Computed values

crystal	symmetry	system	functional	remark	result
the reaction NiCp2* → Ni(Cp)* + (Cp)* on Ni/Si-terminated NiSi(111) precovered with 7.8 Ni per nm²	-	1.54 nm² cell	r2SCAN+rVV10//rev-vdW-DF2	the same calculation in rev-vdW-DF2 missed its lab check on clean surfaces' barriers	transition-state level on the energy profile, with the gas-phase reactant as zero -3.29 eV
amorphous In-Ga-Zn oxide (In:Ga:Zn = 2:1:2)	-	O atom (neighbours Ga at 1.84 Å (which has 4 O), Zn at 1.87 Å (3 O), Zn at 1.91 Å (4 O); 3.33 Å from the defect) at an O vacancy (charge 0; the missing O was bonded to 2 In and 1 Zn; nearest metals In at 1.9 Å, Zn at 2.3 Å, Zn at 2.6 Å, In at 2.7 Å and Zn at 3.2 Å), 1 eV broadening, energy scale calibrated to ZnO's measured peak	r2SCAN with a full core hole	such values missed their lab check; a learned potential made the glass; it may ionize in a larger cell	O K-edge absorption threshold (taken at a cross-section of 0.25 Mb) 532.12 eV; E$_{centroid}$ (O K-edge XAS, 528–548 eV) 538.92 eV; O K-edge XAS peak position (1st of 5 peaks) 534.1 eV; energy of the 2nd of 5 peaks in the O K-edge XANES 535.7 eV; O K-edge photoabsorption peak location (no. 3 of 5) 537.7 eV; energy of the 4th of 5 peaks in the oxygen K-edge X-ray absorption spectrum 540.0 eV
surface reaction RhCl(PF3)2(ads) + Al(ads) → Rh(PF3)2(ads) + AlCl(ads) on Rh(211) bearing 5.6 preadsorbed Al per nm²	-	1.78 nm² cell	harmonic transition-state theory on RPBE//rev-vdW-DF2	an adsorbed state may be short-lived; it may split as it lands; may be too fast, as any rise to the separated fragments isn't counted	lg(k$_{f}$/s⁻¹) at 200 °C, site-normalised, unit coverages 12.3; lg(k$_{f}$/s⁻¹) at 300 °C, site-normalised, unit coverages 12.3; lg(k$_{f}$/s⁻¹) at 400 °C, site-normalised, unit coverages 12.4
(101) surface of α-cristobalite SiO$_{2}$ with a single-silanol density of 4.9 nm⁻²	-	C atom (in C12H15HfS; bonded to H, 2 C and Hf; one of 8 alike) of the adsorbed product of the step O-Hf(MeCp)2(OMe)* + H2S → O-Hf(MeCp)2(SH)* + MeOH (earlier: Hf(MeCp)2Me(OMe) binds at O-H and loses Me as CH4), adsorption density 0.61 nm⁻²	PBEsol ΔSCF on r2SCAN+rVV10 geometries	not checked against measurements; the product may have lower forms	core-level C 1s binding-energy shift (relative to C bonded to H, 2 C and Hf in gaseous Hf(MeCp)2Me(OMe), a mean over 4 such atoms) 0.38 eV
reaction of gaseous SiF$_{4}$ with Si(CH$_{3}$)$_{3}$(N(CH$_{3}$)$_{2}$) to give SiF$_{3}$N(CH$_{3}$)$_{2}$ and SiF(CH$_{3}$)$_{3}$	-	-	transition-state theory with Eckart tunneling on ωB97M-V//ωB97X-D3(BJ)	not checked against measurements	high-pressure-limit log₁₀(reaction efficiency per collision) at 100 °C -14.8; high-pressure-limit log₁₀(reaction efficiency per collision) at 200 °C -13.1; high-pressure-limit log₁₀(reaction efficiency per collision) at 300 °C -12.0; high-pressure-limit log₁₀(reaction efficiency per collision) at 400 °C -11.2
gas-phase dissociative electron attachment e⁻ + SbMe2(NHtBu) → SbMe2⁻ + NHtBu	-	-	B2GP-PLYP-D3(BJ)//ωB97X-D3(BJ)	not checked against measurements	0 K thermochemical limit for the reaction 1.76 eV
hydroxylated wurtzite ZnO(0001), with 5.6 bridging OH per nm²	-	O atom (in HO2; bonded to O, and to 2 Zn of the surface) of the adsorbed product of the step OH* + H2O2 → OOH* + H2O, coverage 0.92 per nm²	r2SCAN+rVV10	the slab has an unscreened polarization field; the product may have lower forms	O–O bond length 1.48 angstrom; shortest O–Zn bond length to the surface 2.05 angstrom; length of the longest bond from oxygen to surface zinc 2.18 angstrom; height along the surface normal, measured from the adsorbate-free slab's topmost heavy atom 0.2 angstrom
Co-Al compound CoAl	#221	pure shear stress on the (110) plane in the [001] direction	r2SCAN	run without spin, though a magnetic state lies lower at the highest stress	lowest phonon frequency at 24.5% shear strain (small-supercell wavevectors, translational modes excluded, negative if imaginary) 1.51 THz
near-interface Ga vacancy, SiO$_{2}$ on the polar faces of Al$_{0.25}$Ga$_{0.75}$N	-	interface 1 (SiO$_{2}$ against metal-polar (0001) Al$_{0.25}$Ga$_{0.75}$N), 5.8 Å into Al$_{0.25}$Ga$_{0.75}$N, bonded to 4 N	HSE06	one site in one model; a metastable level; the defect moves or rebonds away from this site; includes a wider rearrangement of the stack; not converged with the cell's size; an unsure charge correction; this method missed its lab check	+3/+2 CTL relative to the Al$_{0.25}$Ga$_{0.75}$N VBM 1.25 eV; E$_{c}$ − E(+3/+2), Al$_{0.25}$Ga$_{0.75}$N 2.47 eV; E(+3/+2) − E$_{V}$, with E$_{V}$ of amorphous SiO$_{2}$ 2.14 eV; trap level (+3/+2) below E$_{C}$ of a-SiO$_{2}$ 5.33 eV
loss of a C atom from CCHCHCHC* to the Pt(111) surface, leaving CHCHCHC* + C*	-	-	optB88-vdW//rev-vdW-DF2	not checked against measurements	reaction energy with each species adsorbed separately 0.72 eV
amorphous gallium-zinc oxide (5:1 Ga:Zn)	-	O atom (bonded to 3 Ga; 3.60 Å from the defect) at an O vacancy holding two H (charge 0; as two H on metals; the missing O was bonded to 3 Ga; nearest metals Ga at 1.7 Å, Ga at 1.9 Å, Ga at 2.0 Å, Ga at 3.2 Å and Zn at 3.2 Å)	r2SCAN	such values missed their lab check; a learned potential made the glass; includes a lasting rearrangement of the glass	C_Q(¹⁷O) 5.47 MHz; quadrupole asymmetry parameter η 0.44
gallium antimonide GaSb	#216	substitutional Cd on the Ga site at the Sb-core 30° Shockley partial, Burgers vector 1/6⟨112⟩, line along ⟨110⟩, glide plane (111), core structure: glide set, with its core atoms paired along the line, one defect per 17.3 Å of line	HSE06 on r2SCAN geometries	the same calculation in r2SCAN missed its lab check in Si; includes the potential of a charged line, which depends on the cell; an electronic state is unsure	segregation energy to the dislocation with E$_{F}$ at VBM + 0.1 eV, sign chosen so that positive means attraction 0.44 eV; segregation energy to the dislocation with E$_{F}$ at VBM + 0.65 eV, sign chosen so that positive means attraction 0.44 eV
second intermediate in the aqueous cleavage of the Si-N bond of Si(CH$_{3}$)(NH$_{2}$)$_{2}$-NHSiH$_{3}$ (a cluster model of SiCN) by water (helped by NH$_{3}$)	-	3 further explicit waters, etchant at 1 mol/L, associative path; at this point: adduct	ωB97M-V/SMD//B3LYP-D4	-	bond order (Wiberg) of the Si–N linkage to the departing fragment 0.75; intrinsic atomic orbital (IAO) charge on the Si center 1.66 e; q$_{IAO}$(leaving N) -1.17 e; Wiberg index of the Si–O bond just formed 0.55
free-standing (001) slab of polar orthorhombic (Pca21) ZrO$_{2}$ with 6 cation layers	-	polar axis c, 1×2 cell, 2 OH⁻ on the positive face and 2 H⁺ on the negative face, co-doped with 1 La for Zr and 1 F for O per 53 Å² cell, dopants in the outermost cation layer at the positive face	r2SCAN+rVV10	not checked against measurements; sensitive to the arrangement of H	dopant-induced shift in the vacuum-level step ΔE$_{vac}$ (P+ surface minus P− surface) 0.13 eV
indium aluminum arsenide In$_{3}$AlAs$_{4}$	#215	Nb substituting for In, alloy with an ordered atomic arrangement	DD-RSH-CAM	a charge may not be stable	highest stable charge state 2 e
amorphous Ta$_{2}$O$_{5}$ with a surface OH density of 4.7 nm⁻²	-	C atom (in C2H3O2; bonded to 2 O and C) of reacted acetic acid (split into C2H3O2 (on Ta) and H (on O)), adsorption density 0.79 nm⁻²	r2SCAN on r2SCAN+rVV10 geometries	one small patch, and a learned potential made the glass; the surface is metastable, as it has a lower form; other products may be lower	ground-state partial charge on C from Bader analysis 1.66 e; final-state Bader charge of C, including the core-hole charge 0.52 e; screening electrons gained by the adsorbate with the core hole (Bader count, which overstates charge transfer) 0.23
freestanding (0001)-oriented film of wurtzite ZnO (P63mc, 7 cation layers thick)	-	2×2 cell, with 2 × (OH⁻ added on the positive face and H⁺ added on the negative face), doped with 1 Ga for Zn and 1 N for O per 36 Å² cell, dopants in the outermost cation layer at the polarization's negative face	r2SCAN+rVV10	not checked against measurements	average bond-vector change from doping in cation layer 7, counting from the positively polarized face 0.15 angstrom
amorphous indium-gallium oxide (2:1 In:Ga)	-	O atom (bonded to 2 In and 2 Ga; 3.95 Å from the defect) at an O vacancy (charge 0; the missing O was bonded to 1 In and 2 Ga; nearest metals Ga at 1.5 Å, In at 2.1 Å, Ga at 2.1 Å, In at 3.0 Å and In at 3.5 Å)	HSE06 on r2SCAN geometries	such values missed their lab check; a learned potential made the glass	C_Q(¹⁷O) -2.44 MHz
MoF6 adsorbed on Mo(110) precovered with 23.2 B per nm²	-	1.12 nm² cell	optB88-vdW//rev-vdW-DF2	the same calculation in rev-vdW-DF2 missed its lab check on clean surfaces	adsorption energy E$_{ads}$ (negative = bound) -0.98 eV; change in adsorption energy relative to the clean surface (positive = weaker binding) 1.83 eV
baddeleyite (ZrO$_{2}$)	-	pair made of Y substituting for Zr and C substituting for O, charge +2, spin 1/2, on the O site with 3 Zr at a mean 2.09 Å, about C1 symmetry, nucleus: O with 4 Zr at 2.13 to 2.32 Å, 2.59 Å from the atom with the most spin	PBEsol on HSE06 geometries	-	¹⁷O isotropic hyperfine coupling constant -6.25 MHz; ¹⁷O dipolar hyperfine coupling T (A∥ = a$_{iso}$ + 2T) -2.21 MHz; electric quadrupole interaction constant eQV_zz/h of O-17 -0.98 MHz; site spin magnetisation (Voronoi-cell integration) 0.019 electrons
monoclinic HfO$_{2}$	-	Tc substituting for Hf, charge 0, spin 3/2, about C1 symmetry, nucleus: O with 1 Tc at 2.13 Å and 3 Hf at 2.15 to 2.27 Å, 2.13 Å from the atom with the most spin	HSE06	-	PAW-sphere p spin population of the atom 0.025 electrons
H interstitial at the (11$\bar{2}$1) twin boundary in WC-type TaN	-	1 solute atom per 0.66 nm²	RPBE	not checked against measurements	energy of the solute at its most stable segregation site minus that at an interstitial site in bulk TaN -0.18 eV
reaction Ir(acac)(CO)2* + O* → Ir(CH3C(O)CHC(CH2)O)(CO)2* + OH* on Ir(100)	-	acac: acetylacetonate	harmonic transition-state theory on rev-vdW-DF2	this method missed its lab check on barriers; no saddle was found on the path	lg(k$_{f}$/s⁻¹) at 200 °C, site-normalised, unit coverages 5.2; lg(k$_{f}$/s⁻¹) at 300 °C, site-normalised, unit coverages 6.4; lg(k$_{f}$/s⁻¹) at 400 °C, site-normalised, unit coverages 7.4; log10 of the reverse rate coefficient in s⁻¹ per surface site at 300 °C, for unit coverages of the reacting species -0.8
zinc telluride ZnTe	#216	S substituting for Te at the Te core of a 30° Shockley partial, Burgers vector 1/6⟨112⟩, line direction ⟨110⟩, glide plane (111), lowest-energy core found, one defect per 17.3 Å of line	r2SCAN	-	d$_{NN}$(S), bulk, q = 0 2.41 angstrom; Lowdin charge of S, bulk defect in charge state 0 -1.06 e; ΔV$_{rel}$ (bulk, q = 0) -20.6 Å3